Simulation summary

Calculations on In<sub>5</sub>P<sub>2</sub>As<sub>2</sub>Sb (R3m, #160) with LDA yield a calculated bandgap energy of 0.00 eV.
Calculations on Sc<sub>2</sub>GaAl<sub>3</sub>N<sub>6</sub> (P3m1, #156) with HSE03 yield a calculated bandgap energy of 1.99 eV.
Calculations on Ga<sub>4</sub>Se<sub>3</sub>S (P3m1, #156) with PBEsol0 yield a calculated bandgap energy of 2.26 eV.
Calculations on Ti<sub>4</sub>GeSi<sub>7</sub> (C2, #5) (-3% axial strain in the [001] direction) with PBEsol yield a calculated bandgap energy of 0.00 eV.
Calculations on SnGe<sub>3</sub>S<sub>2</sub>Se<sub>2</sub> (Pm, #6) ((001)-plane biaxial strain: -1.6%) with HSE06@PBE yield a calculated bandgap energy of 0.99 eV.
With PBEsol, we obtain for Li<sub>2</sub>TaNbO<sub>6</sub> (R3, #146) (external pressure of 2 GPa) a calculated bandgap energy of 3.52 eV.
With PBEsol, we obtain for KAu<sub>5</sub> (P6/mmm, #191) a calculated bandgap energy of 0.00 eV.
Calculations on Ti<sub>4</sub>GeC<sub>3</sub> (P-43m, #215) with revTPSS yield a calculated bandgap energy of 0.00 eV.
With PBE0@PBE, we obtain for Na<sub>3</sub>TaSb<sub>2</sub>O<sub>9</sub> (P-3m1, #164) a calculated bandgap energy of 4.62 eV.
With HSE06@PBE, we obtain for antifluorite Na<sub>2</sub>S ((001)-plane biaxial strain: -0.8%) a calculated bandgap energy of 3.42 eV.
Calculations on MgCd<sub>2</sub>ZnTe<sub>4</sub> (Cm, #8) (-1% axial strain in the [001] direction) with LDA yield a calculated bandgap energy of 0.85 eV.
Calculations on Ti<sub>5</sub>Al<sub>2</sub>C<sub>3</sub> (R-3m, #166) (+1% axial strain in the [1-100] direction) with PBEsol yield a calculated bandgap energy of 0.00 eV.
With r²SCAN, we obtain for MnSe (R-3m, #166) ((0001)-plane biaxial strain: +2%) a calculated bandgap energy of 1.66 eV. Experimentally, unstrained MnSe (NaCl type, Fm-3m) has a band gap of 2.5 eV.
Calculations on Ge3SiC2 (P3m1) (at 8 GPa) with PBEsol yield a calculated bandgap energy of 0.00 eV.
Calculations on Sc4HgPb (P-6m2) (on the lattice of Sc4ZnPb) with PBEsol yield a calculated bandgap energy of 0.00 eV.
With PBE, we obtain for Ta<sub>3</sub>NbO<sub>10</sub> (Pm, #6) (external pressure of 20 GPa) a calculated bandgap energy of 2.19 eV.
Calculations on TiRuO<sub>3</sub> (R3c, #161) (external pressure of 5 GPa) with PBE yield a calculated bandgap energy of 0.43 eV.
Calculations on Ti<sub>2</sub>N<sub>2</sub>ClBr (Pmm2, #25) (under biaxial strain of +1.5% in the (001) plane, other dimensions fixed) with PBE+D2 yield a calculated bandgap energy of 0.57 eV.
With HSE06, we obtain for Na3AsP2H18 (P-3m1) a calculated bandgap energy of 0.92 eV.
With HSE06@PBE, we obtain for CdP<sub>2</sub> (I4<sub>1</sub>22, #98) a calculated bandgap energy of 1.28 eV. Experimentally, CdP2 (phase not stated) has a band gap of 2.02 eV.
With SCAN, we obtain for Si<sub>6</sub>GeSn<sub>5</sub> (Cm, #8) (shear strain of +6.75% between the [010] and [001] directions) a calculated bandgap energy of 0.18 eV.
Calculations on Ba<sub>2</sub>TiSnO<sub>6</sub> (P4/mmm, #123) with LDA yield a calculated bandgap energy of 2.57 eV.
Calculations on Zn<sub>3</sub>S<sub>2</sub>Te (P3m1, #156) with HSE06 yield a calculated bandgap energy of 1.17 eV.
With HSE06, we obtain for InAl<sub>2</sub>NP<sub>2</sub> (I-4m2, #119) a calculated bandgap energy of 1.01 eV.